Relaxed structures from a DFT study of the In vacancy at the P core of the 30° Shockley partial in InP (F-43m)

They can include metastable forms and reference structures, such as a clean host or a free molecule. Learned potentials proposed many of the starting structures, and made any amorphous part.

The defect in the dipole's cell (In287P288, charge -2, net moment 1 μB), relaxed in r2SCAN:
575
Lattice="22.3452 -20.4671 0.9988 21.172 20.4671 -0.9253 0 0 16.707" pbc="T T T"
P 13.012 9.799 -0.425
In 27.544 7.221 -0.256
P 27.522 9.777 -0.251
In 15.44 10.633 -0.286
In 29.92 10.655 -0.337
P 15.483 13.197 -0.255
P 17.882 6.379 -0.247
P 25.137 6.371 -0.201
In 20.299 7.223 -0.203
P 20.294 9.783 -0.212
In 22.709 10.637 -0.201
P 22.74 13.197 -0.152
In 17.91 14.044 -0.17
In 25.154 14.058 -0.179
P 17.998 16.602 -0.072
In 15.683 0.402 0.042
P 25.294 16.611 -0.05
In 20.431 17.467 -0.042
In 27.984 -2.981 0.217
P 13.311 -0.423 0.153
In 13.415 -2.977 0.263
P 32.981 -3.734 0.357
In 11.18 -6.395 0.497
In 32.953 -6.315 0.469
P 8.774 -7.278 0.628
P 11.098 -3.905 0.713
In 6.555 -2.964 0.819
In 35.427 -2.927 0.844
P 6.731 -0.431 1.018
P 42.998 -0.441 1.115
In 4.335 0.415 1.07
In 40.602 0.423 1.173
P 35.632 -0.395 1.28
P 4.47 2.982 1.255
In 6.927 3.791 1.351
P 6.942 6.373 1.417
In 35.931 3.882 1.516
P 11.759 2.869 1.624
P 35.969 6.432 1.555
In 9.369 7.216 1.586
In 11.8 10.68 1.644
P 33.524 3.119 1.685
P 14.209 6.329 1.731
In 31.142 7.274 1.7
P 31.126 9.816 1.735
In 11.271 0.251 1.771
In 14.181 3.735 1.789
P 28.755 6.375 1.824
In 16.628 7.194 1.828
P 16.649 9.765 1.81
In 26.319 10.631 1.844
P 19.148 2.965 1.928
P 26.413 2.962 1.945
In 28.815 3.817 1.881
P 21.511 6.369 1.891
In 23.923 7.218 1.886
P 23.908 9.777 1.884
In 19.07 10.621 1.873
P 19.11 13.184 1.919
P 26.337 13.189 1.897
In 21.528 14.044 1.941
P 31.263 -0.453 1.967
In 21.56 3.81 1.951
P 21.615 16.602 2.039
In 24.039 17.47 2.018
P 24.151 -0.446 2.088
In 19.271 0.412 2.106
In 26.553 0.408 2.055
P 21.904 -3.841 2.239
In 24.318 -2.997 2.249
P 16.873 -0.437 2.155
P 19.55 -17.483 2.297
In 21.963 -16.628 2.251
P 22.017 -14.066 2.33
In 24.438 -13.219 2.336
P 19.57 -7.24 2.337
In 21.981 -6.395 2.319
P 29.227 -3.834 2.339
In 17.028 -2.986 2.268
In 33.513 0.652 2.326
In 17.201 -13.195 2.392
P 24.448 -10.656 2.359
P 17.197 -10.642 2.415
In 19.604 -9.794 2.363
In 26.87 -9.809 2.402
P 26.853 -7.247 2.366
In 14.725 -6.382 2.433
In 29.276 -6.392 2.442
P 14.637 -3.84 2.359
In 31.651 -2.95 2.381
P 31.731 -10.669 2.538
In 12.367 -9.818 2.554
P 12.341 -7.279 2.583
P 34.171 -7.208 2.585
In 7.589 -6.473 2.738
In 36.609 -6.395 2.819
P 7.717 -3.913 2.937
P 36.676 -3.835 2.915
In 8.471 0.262 2.934
P 9.7 -2.963 2.982
In 39.129 -3.008 3.019
P 3.052 -0.44 3.105
P 39.39 -0.458 3.24
In 0.658 0.431 3.159
In 36.995 0.372 3.35
P 8.141 2.892 3.432
P 37.108 2.956 3.568
In 10.551 3.745 3.679
P 10.589 6.335 3.697
In 34.771 7.265 3.661
P 13.013 9.793 3.75
In 32.377 3.976 3.801
P 32.342 6.503 3.794
In 13 7.213 3.799
In 29.914 10.603 3.846
P 15.447 2.922 3.916
P 17.858 6.344 3.927
In 27.54 7.213 3.915
P 27.507 9.764 3.925
In 15.436 10.637 3.885
P 15.47 13.203 3.919
P 22.789 2.958 4.043
P 30.029 2.961 3.956
In 17.873 3.775 3.991
In 25.193 3.807 4.025
P 25.133 6.362 3.971
In 20.277 7.201 3.971
P 20.281 9.764 3.962
In 22.696 10.624 3.974
P 22.727 13.185 4.021
In 17.897 14.043 4.006
In 25.141 14.05 3.995
P 12.937 -0.452 4.109
In 15.416 0.35 4.134
In 30.114 0.383 4.094
P 17.972 16.601 4.113
P 25.214 16.609 4.094
In 20.4 17.466 4.13
P 27.721 -0.453 4.18
P 20.539 -0.447 4.171
In 22.934 0.406 4.164
P 23.163 -17.476 4.336
In 25.597 -16.633 4.339
P 18.273 -3.846 4.344
In 20.674 -2.997 4.317
In 18.33 -16.633 4.392
P 25.647 -14.066 4.426
In 20.804 -13.214 4.422
P 20.812 -10.653 4.449
In 23.227 -9.805 4.442
P 23.201 -7.246 4.415
In 18.356 -6.395 4.427
In 25.62 -6.404 4.443
P 25.55 -3.848 4.357
In 27.971 -2.996 4.402
In 13.301 -2.949 4.366
P 18.393 -14.069 4.467
In 28.075 -13.215 4.487
P 28.095 -10.645 4.502
In 15.991 -9.799 4.513
P 15.957 -7.252 4.496
P 32.996 -3.723 4.532
P 13.593 -10.662 4.614
In 30.522 -9.79 4.608
P 30.534 -7.213 4.55
In 11.083 -6.435 4.649
In 32.957 -6.308 4.644
P 10.855 -3.851 4.648
P 8.713 -7.327 4.836
In 35.468 -2.969 5.015
In 6.446 -2.944 4.982
P 6.81 -0.408 4.969
In 4.37 0.423 5.145
In 33.595 0.645 5.126
P 42.923 -0.44 5.286
In 40.528 0.425 5.369
P 4.469 2.985 5.426
P 35.848 -0.47 5.483
In 6.915 3.824 5.469
P 6.937 6.393 5.585
In 35.956 3.888 5.673
P 35.977 6.436 5.736
In 9.37 7.213 5.756
In 11.799 10.677 5.818
P 11.808 2.868 5.863
P 33.566 3.095 5.858
P 14.218 6.35 5.915
In 31.137 7.274 5.906
P 31.127 9.811 5.927
In 14.226 3.773 5.986
In 28.803 3.818 6.024
P 28.749 6.376 5.998
In 16.641 7.203 6.003
P 16.649 9.77 5.982
In 19.069 10.62 6.047
In 26.301 10.603 6.024
P 19.147 2.958 6.089
P 26.403 2.961 6.117
In 21.561 3.8 6.12
P 21.506 6.359 6.063
In 23.918 7.204 6.059
P 23.892 9.76 6.059
P 19.105 13.181 6.09
P 26.29 13.154 6.079
In 21.521 14.043 6.112
P 16.864 -0.442 6.179
P 31.463 -0.383 6.171
In 19.272 0.401 6.211
P 21.59 16.602 6.208
In 24.002 17.485 6.183
P 24.127 -0.451 6.274
In 26.518 0.408 6.254
In 21.944 -16.622 6.425
P 14.588 -3.86 6.43
P 21.899 -3.843 6.418
In 16.995 -2.989 6.388
In 24.312 -3.001 6.428
In 12.067 0.334 6.406
P 19.529 -17.482 6.472
P 22.009 -14.061 6.506
In 24.428 -13.208 6.507
P 24.447 -10.646 6.534
In 19.606 -9.795 6.542
P 19.569 -7.241 6.519
P 26.862 -7.234 6.544
In 21.979 -6.398 6.498
P 29.253 -3.811 6.514
In 17.208 -13.193 6.567
P 17.198 -10.64 6.598
In 26.871 -9.797 6.58
In 14.728 -6.406 6.573
In 29.287 -6.374 6.618
In 31.681 -2.907 6.558
P 31.731 -10.673 6.715
In 12.37 -9.838 6.701
P 12.341 -7.293 6.695
P 34.168 -7.212 6.762
In 7.517 -6.468 6.931
In 9.881 -3.117 6.945
In 36.605 -6.401 7.008
P 7.494 -3.93 7.058
P 36.663 -3.843 7.122
In 39.107 -2.994 7.207
P 3.037 -0.422 7.198
In 7.666 0.42 7.232
In 0.641 0.432 7.285
P 39.332 -0.441 7.459
In 36.937 0.45 7.602
P 8.087 2.95 7.593
P 9.921 -0.641 7.729
P 37.107 3.007 7.758
In 34.762 7.272 7.839
In 10.561 3.725 7.893
P 10.572 6.318 7.875
P 13.007 9.791 7.927
In 32.364 3.888 7.953
P 32.353 6.439 7.966
In 12.99 7.211 7.98
In 29.906 10.63 8.022
P 15.533 2.97 8.098
P 29.992 2.993 8.123
P 17.884 6.381 8.105
P 25.131 6.363 8.149
In 20.301 7.218 8.148
In 27.54 7.206 8.096
P 20.282 9.776 8.14
P 27.51 9.761 8.103
In 15.436 10.628 8.063
P 15.476 13.192 8.097
In 30.165 0.446 8.202
P 22.788 2.959 8.219
In 17.941 3.824 8.167
In 25.196 3.807 8.204
In 22.696 10.623 8.152
P 22.703 13.179 8.2
In 17.902 14.041 8.181
In 25.109 14.034 8.175
P 20.493 -0.438 8.336
P 27.767 -0.435 8.33
In 15.822 0.427 8.322
In 22.9 0.403 8.342
P 17.981 16.599 8.282
P 25.128 16.587 8.273
In 20.407 17.469 8.314
P 13.485 -0.485 8.385
P 23.15 -17.476 8.504
In 25.577 -16.618 8.5
P 18.237 -3.832 8.492
P 25.559 -3.836 8.531
In 20.65 -2.99 8.48
In 18.34 -16.621 8.578
P 18.395 -14.06 8.648
P 25.637 -14.056 8.595
In 20.805 -13.207 8.602
P 20.815 -10.647 8.628
In 23.23 -9.799 8.621
P 23.205 -7.24 8.593
In 18.341 -6.387 8.599
In 25.623 -6.394 8.618
In 13.527 -3.035 8.596
In 27.982 -2.98 8.57
In 28.067 -13.215 8.661
P 28.092 -10.646 8.679
In 15.978 -9.795 8.69
P 15.936 -7.24 8.668
P 30.53 -7.216 8.727
P 32.984 -3.733 8.712
P 13.572 -10.642 8.798
In 30.52 -9.792 8.782
In 11.171 -6.575 8.841
In 32.955 -6.315 8.822
P 11.216 -4.064 8.852
P 8.734 -7.299 8.993
In 6.346 -3.006 9.15
In 35.433 -2.927 9.2
P 6.403 -0.445 9.256
In 4.075 0.464 9.37
P 42.98 -0.439 9.463
In 40.586 0.422 9.525
P 35.642 -0.396 9.638
P 4.415 3.004 9.605
In 6.874 3.828 9.666
P 6.924 6.393 9.766
In 35.933 3.883 9.872
P 35.97 6.435 9.915
In 9.363 7.211 9.936
P 9.98 -0.646 9.974
P 11.888 2.932 10.028
P 33.527 3.118 10.042
In 11.798 10.678 9.997
P 14.241 6.386 10.089
In 31.142 7.278 10.058
P 31.13 9.821 10.092
In 14.297 3.823 10.161
In 28.814 3.818 10.235
P 21.52 6.374 10.243
P 28.756 6.377 10.18
In 16.663 7.227 10.184
In 23.931 7.219 10.24
P 16.657 9.788 10.164
P 23.906 9.776 10.236
In 19.077 10.632 10.229
In 26.315 10.625 10.199
P 26.315 13.179 10.243
P 31.266 -0.451 10.322
P 19.171 2.975 10.277
P 26.411 2.965 10.298
In 21.58 3.818 10.301
P 19.103 13.191 10.275
In 21.519 14.045 10.3
P 24.139 -0.442 10.439
In 12.254 0.416 10.404
In 19.331 0.422 10.444
In 26.545 0.41 10.408
P 21.582 16.602 10.402
In 23.995 17.471 10.393
P 16.942 -0.43 10.471
P 19.537 -17.484 10.65
In 21.946 -16.621 10.603
P 21.892 -3.834 10.581
In 17.083 -2.984 10.611
In 24.309 -2.994 10.597
P 22.009 -14.061 10.684
In 17.202 -13.191 10.747
In 24.426 -13.21 10.688
P 24.443 -10.648 10.713
In 19.603 -9.79 10.717
P 19.565 -7.233 10.688
P 26.85 -7.239 10.721
In 21.977 -6.39 10.671
P 14.697 -3.855 10.71
P 29.226 -3.83 10.693
In 31.651 -2.949 10.735
In 33.519 0.65 10.682
P 17.194 -10.636 10.771
In 26.864 -9.8 10.757
In 14.745 -6.406 10.777
In 29.274 -6.387 10.794
P 31.729 -10.674 10.89
In 12.375 -9.825 10.92
P 34.172 -7.21 10.939
In 9.982 -3.103 10.854
P 12.355 -7.281 10.961
In 7.545 -6.432 11.094
In 36.61 -6.396 11.174
P 7.575 -3.886 11.171
In 7.844 0.422 11.182
P 36.68 -3.836 11.273
In 39.134 -3.008 11.384
P 2.985 -0.438 11.481
In 0.603 0.433 11.53
P 39.401 -0.458 11.608
In 37.004 0.37 11.711
P 8.147 2.934 11.734
P 37.109 2.956 11.924
P 10.584 6.329 12.044
In 34.772 7.275 12.021
In 10.609 3.738 12.07
P 32.344 6.507 12.149
P 13.012 9.799 12.105
In 32.379 3.979 12.156
In 13.001 7.221 12.161
In 15.438 10.643 12.244
In 29.929 10.663 12.193
P 15.527 2.979 12.286
P 30.029 2.965 12.311
P 17.889 6.381 12.284
P 25.145 6.376 12.327
In 20.305 7.224 12.327
In 27.551 7.235 12.27
P 20.294 9.784 12.317
P 27.527 9.789 12.277
In 22.709 10.636 12.33
P 15.472 13.208 12.277
In 25.147 14.056 12.35
In 30.112 0.386 12.447
P 22.797 2.969 12.401
In 17.944 3.821 12.352
In 25.201 3.818 12.381
P 22.734 13.195 12.375
In 17.901 14.047 12.369
P 25.227 16.613 12.443
P 20.54 -0.433 12.545
P 27.717 -0.449 12.533
In 15.687 0.428 12.533
In 22.937 0.415 12.526
P 17.985 16.605 12.481
In 20.418 17.468 12.516
P 13.285 -0.444 12.583
P 23.138 -17.474 12.689
In 25.562 -16.613 12.698
P 18.29 -3.833 12.708
P 25.543 -3.842 12.708
In 20.69 -2.986 12.674
In 18.33 -16.631 12.751
P 18.393 -14.067 12.823
P 25.632 -14.052 12.781
In 20.803 -13.211 12.781
In 28.06 -13.206 12.845
P 20.809 -10.649 12.804
In 23.225 -9.801 12.8
P 23.196 -7.241 12.769
In 18.359 -6.387 12.784
In 25.616 -6.399 12.798
In 13.472 -2.997 12.79
In 27.966 -2.992 12.754
P 28.091 -10.639 12.854
In 15.993 -9.79 12.873
P 15.959 -7.24 12.861
P 30.533 -7.209 12.9
P 32.996 -3.723 12.885
P 13.594 -10.649 12.986
In 30.519 -9.784 12.957
In 11.128 -6.345 13.028
In 32.958 -6.308 12.997
P 11.067 -3.774 13.06
P 8.746 -7.258 13.167
In 6.474 -2.982 13.311
In 35.469 -2.97 13.371
P 6.746 -0.428 13.372
In 4.324 0.422 13.513
In 33.597 0.644 13.481
P 42.942 -0.44 13.69
In 40.542 0.422 13.745
P 35.85 -0.471 13.84
P 4.454 2.984 13.762
In 6.898 3.812 13.825
P 6.936 6.384 13.923
In 35.957 3.889 14.029
P 35.979 6.438 14.091
In 9.363 7.228 14.1
P 11.855 2.928 14.217
P 33.568 3.095 14.212
In 11.799 10.681 14.174
In 14.265 3.813 14.347
P 14.237 6.382 14.27
In 31.139 7.296 14.255
P 16.662 9.79 14.338
P 31.13 9.836 14.271
In 28.805 3.829 14.378
P 21.52 6.374 14.422
P 28.754 6.388 14.353
In 16.658 7.226 14.36
In 23.932 7.222 14.415
P 23.911 9.779 14.414
In 19.084 10.635 14.404
In 26.321 10.631 14.377
P 19.124 13.196 14.448
P 26.329 13.184 14.425
P 31.462 -0.382 14.522
P 19.167 2.974 14.461
P 26.406 2.969 14.474
In 21.577 3.816 14.483
In 21.544 14.056 14.474
P 16.898 -0.426 14.641
P 24.125 -0.445 14.637
In 19.298 0.419 14.613
In 26.518 0.413 14.61
P 21.657 16.614 14.578
In 24.095 17.481 14.578
In 12.114 0.394 14.7
P 19.531 -17.483 14.83
In 21.946 -16.624 14.792
P 21.901 -3.837 14.78
In 17.057 -2.978 14.784
In 24.314 -2.996 14.786
P 22.01 -14.062 14.864
In 17.209 -13.188 14.924
In 24.429 -13.209 14.875
P 24.448 -10.646 14.891
In 19.606 -9.79 14.899
In 26.871 -9.799 14.939
P 19.568 -7.235 14.878
P 26.861 -7.234 14.897
In 14.737 -6.38 14.948
In 21.978 -6.392 14.856
P 14.67 -3.833 14.885
P 29.25 -3.81 14.864
In 31.678 -2.907 14.91
P 17.198 -10.635 14.956
In 29.286 -6.374 14.97
P 31.728 -10.662 15.06
In 12.367 -9.79 15.068
P 12.343 -7.244 15.079
P 34.169 -7.209 15.116
In 7.56 -6.419 15.282
In 10.011 -2.999 15.334
In 36.607 -6.399 15.365
P 7.611 -3.881 15.379
P 36.665 -3.841 15.479
In 39.11 -2.994 15.568
P 3.133 -0.426 15.63
In 7.839 0.418 15.575
In 0.716 0.421 15.678
P 39.333 -0.442 15.824
P 10.11 -0.528 15.896
P 8.095 2.974 15.926
In 36.938 0.451 15.959
P 37.11 3.006 16.113
In 10.55 3.778 16.235
P 10.569 6.361 16.209
In 34.76 7.278 16.19
In 32.364 3.893 16.302
P 32.352 6.446 16.313
In 12.992 7.22 16.338
P 15.513 2.958 16.459
P 29.993 2.995 16.475
In 17.918 3.818 16.529
In 30.167 0.448 16.554
P 22.792 2.964 16.583
In 25.199 3.814 16.562
P 20.498 -0.435 16.727
P 27.77 -0.436 16.681
In 22.903 0.408 16.712
P 23.173 -17.481 16.86
In 18.343 -16.622 16.935
In 25.605 -16.637 16.873
P 23.207 -7.242 16.946
P 18.26 -3.831 16.889
P 25.562 -3.838 16.886
In 20.664 -2.988 16.855
P 18.398 -14.061 17.002
P 25.65 -14.07 16.953
In 20.807 -13.208 16.959
In 28.082 -13.234 17.023
P 28.096 -10.659 17.031
P 20.817 -10.649 16.982
In 15.978 -9.786 17.049
In 23.232 -9.801 16.977
P 15.936 -7.234 17.04
In 18.341 -6.385 16.963
In 25.626 -6.395 16.973
P 13.572 -10.637 17.148
In 30.52 -9.793 17.137
P 30.529 -7.217 17.079
